DFT results

a (100)-oriented Ba2Ag4In3Sn surface (P-4m2) (BaAg2InSn termination above BaAg2In2) was studied in r²SCAN, where its work function equals 3.52 eV.
Within r²SCAN, a (100)-oriented Mn2Al3 surface (P4132) (Al termination above Mn) is found to have a work function of 4.28 eV.
Within r²SCAN, the (101) surface of Sc2Mg2CuAu2Zn (P-4m2) (ending in half a plane of CuZn over 2 Mg) is found to have a work function of 3.52 eV.
a (001)-oriented Ce2WC2 surface (P42/mnm) (2 Ce termination above C) was studied in r²SCAN, where its work function equals 2.82 eV.
Within r²SCAN, a (001)-oriented NiPd2 surface (I4/mmm) (Pd termination above Ni) is found to have a work function of 4.87 eV.
Within r²SCAN, a (010)-oriented Co6Ge2B surface (Amm2) (Co termination above Ge) is found to have a work function of 4.65 eV.
Within r²SCAN, a (100)-oriented Ta4FeP surface (P4/mcc) (Ta termination above Ta and Fe) is found to have a work function of 4.03 eV.
Within r²SCAN, the (111) surface of V7Ge (Pm-3) (ending in half a plane of V over 3 V) is found to have a work function of 3.76 eV.
The (100) surface of Sr2CrReO6 (Fm-3m) (ending in CrReO4 over Sr2O2) was studied in r²SCAN, where its work function equals 3.82 eV.
The (110) surface of Y6Zn23 (Fm-3m) (ending in half a plane of Zn over Y2Zn11) was studied in r²SCAN, where its work function equals 4.16 eV.
a (10-1)-oriented Mg2V4O9 surface (C2/c) (half a layer of O termination above half a layer of O and O) was studied in r²SCAN, where its work function equals 3.84 eV.
Within r²SCAN, the (001) surface of BaAuSn3 (I4mm) (ending in Au over 2 Sn) is found to have a work function of 4.48 eV.
a (100)-oriented Pd5CdP surface (P4/mmm) (half a layer of Pd2Cd termination above Pd3P) was studied in r²SCAN, where its work function equals 4.48 eV.
Within r²SCAN, a (101)-oriented Mg2Ir2Ge surface (Immm) (Ge termination above Mg) is found to have a work function of 4.26 eV.
Within r²SCAN, a (100)-oriented Nb12O29 surface (C2/m) (half a layer of O termination above Nb, O, half a layer of O, Nb, O, O, half a layer of O and Nb) is found to have a work function of 3.34 eV.
a (100)-oriented Y4AuAl12 surface (Im-3m) (half a layer of Al termination above AuAl8) was studied in r²SCAN, where its work function equals 4.29 eV.
a (001)-oriented GeAsTe3 surface (P21/m) (As termination above Te) was studied in r²SCAN+rVV10, where its work function equals 4.24 eV.
a (111)-oriented Fe2NiSi surface (F-43m) (half a layer of Ni termination above Si) was studied in r²SCAN, where its work function equals 4.55 eV.
Within r²SCAN, the (010) surface of Ni3Sn4 (C2/m) (ending in Ni3Sn4 over Ni3Sn4) is found to have a work function of 4.56 eV.
The (100) surface of CuGeSiP3 (Cm) (ending in SiP over CuP) was studied in r²SCAN, where its work function equals 5.08 eV.
a (001)-oriented CaIn surface (I4/mmm) (Ca termination above 4 In) was studied in r²SCAN, where its work function equals 2.69 eV.
Within r²SCAN, a (211)-oriented Sr3Ir4Sn4 surface (I-43m) (Sr (out of SrIrSn) termination above Sn) is found to have a work function of 2.78 eV.
The (100) surface of TaRuAs (F-43m) (ending in half a plane of Ru over TaAs) was studied in r²SCAN, where its work function equals 3.71 eV.
a (100)-oriented Li2PdSb surface (F-43m) (LiSb termination above LiPd) was studied in r²SCAN, where its work function equals 4.10 eV.
Within r²SCAN, a (101)-oriented Mn5SiB2 surface (I4/mcm) (B termination above Mn) is found to have a work function of 4.52 eV.
Within r²SCAN, a (001)-oriented Cu2HgGeSe2S2 surface (C2) (Hg termination above Se) is found to have a work function of 5.25 eV.
Within r²SCAN, the (102) surface of VMn2NiP2 (Pmc21) (ending in P over V) is found to have a work function of 4.37 eV.
a (0001)-oriented FeMoN2 surface (P63/mmc) (half a layer of Fe termination above N) was studied in r²SCAN, where its work function equals 3.55 eV.
Within r²SCAN, a (011)-oriented Y3Ga9Al2 surface (Immm) (Ga termination above Ga and Y) is found to have a work function of 4.23 eV.
a (100)-oriented BaIrZnGa2 surface (P4/mmm) (half a layer of BaGa termination above IrZnGa) was studied in r²SCAN, where its work function equals 2.51 eV.
The (011) surface of Y3MgAgAu2Ga2 (Amm2) (ending in Ga over Au) was studied in r²SCAN, where its work function equals 4.33 eV.
a (100)-oriented B2 MnNi surface (Pm-3m) (Ni termination above Mn) was studied in r²SCAN, where its work function equals 3.95 eV.